First-principles data

When the fifth intermediate in the aqueous cleavage of the Si-N bond of Si(NH2)2(OH)-NHSiH3 (a cluster model of silicon nitride) by H3PO4 (4 further explicit waters, etchant at 1 mol/L, associative path; at this point: adduct) is calculated with ωB97M-V/SMD//B3LYP-D4, the Wiberg index of the scissile Si–N bond to the leaving group is 0.44, the IAO-derived charge of the silicon center is 1.76 e and the IAO atomic charge on the departing N atom is -0.93 e.
We ran ωB97M-V/SMD//B3LYP-D4 on the first transition state in the aqueous cleavage of the Si-N bond of Si(OPO(OH)2)(OH)2-NHSiH3 (a cluster model of nitride in phosphoric acid) by water (helped by NH3) (3 further explicit waters, etchant at 1 mol/L, associative path; at this point: Si-O forms and H transfer) and found that its Wiberg index of the scissile Si–N bond to the leaving group is 0.51, its IAO-derived charge of the silicon center is 1.89 e, its IAO atomic charge on the departing N atom is -0.94 e and its Wiberg index for the partially formed Si-O bond is 0.17.
When the third saddle point along the aqueous acidic hydrolysis path of the Si-N bond of SiF3-N(SiH3)2 (cluster model for silicon nitride) with H3O⁺ (2 further explicit waters, etchant at 1 mol/L, associative path; at this point: H transfer) is calculated with ωB97M-V/SMD//B3LYP-D4, the Wiberg index of the scissile Si–N bond to the leaving group is 0.45, the IAO-derived charge of the silicon center is 2.02 e and the IAO atomic charge on the departing N atom is -1.09 e.
We ran ωB97M-V/SMD//B3LYP-D4 on intermediate, acid hydrolysis of Si-N in Si(OH)3-N(CH3)SiH3 by H3O⁺ (aq), SiCN cluster model (3 further explicit waters, etchant at 1 mol/L, associative path; at this point: adduct) and found that its Wiberg index of the scissile Si–N bond to the leaving group is 0.44, its IAO-derived charge of the silicon center is 1.85 e and its IAO atomic charge on the departing N atom is -0.78 e.